amorphous InGaZnO4 (cooled at 270 K/ps), Ga atom (neighbours O at 1.85, 1.87, 1.96 and 2.06 Å; H at 1.67 Å; nearest metal Zn at 2.82 Å; 1.67 Å from the defect) at interstitial H (charge -1; as H on metal; nearest metals Ga at 1.7 Å, Ga at 1.8 Å, Ga at 2.5 Å, In at 2.8 Å and Ga at 3.2 Å) | HSE06 on r2SCAN geometries (remark: such values missed their lab check; a learned potential made the glass; usually not the lowest form at this charge; includes a lasting rearrangement of the glass) | ⁷¹Ga quadrupolar coupling constant C_Q 7.5 MHz | quadrupole asymmetry parameter η 0.54